DFT results

DFT-LDA gives AlGa3O6 (R3, no. 146) (+3% biaxial strain in the (0001) plane) a hole mass (harmonic mean over directions) of 1.588 m_e.